crystal & space group & case & method & remark & result \\
\hline
Ba4Se3Te & I4/mmm & - & ωB97X & - & computed direct band gap 6.874 eV \\
NaPbCl3 & Pm & - & SevenNet-0 (machine-learned potential) & - & lowest zone-center optical phonon frequency (negative if imaginary) 35.94 cm-1 \\
ordered RbCl0.5Br0.5 & P4/mmm & - & DFT-PBEsol & - & low-frequency dielectric constant 6 \\
Cu2HfTe3 & P21/m & - & DFT-r2SCAN & without LO-TO splitting & top zone-centre optical mode 200 cm-1 \\
Cu2HgSnS4 & I-42m & -2.4% uniaxial strain along [100] & DFT (LDA) & - & mean atomic volume 20 A^3/atom \\
YTl2InCl6 & R3 & - & AM05 & - & hole conductivity effective mass (directional harmonic mean) 0.969 m_0 \\
BaTa2Se6 & P-31m & - & TPSS & - & mean atomic volume 31 A^3/atom \\
CaMg2Zn3 & P4/mmm & - & DFT-HSE06 & - & E_form -0.1 eV/atom \\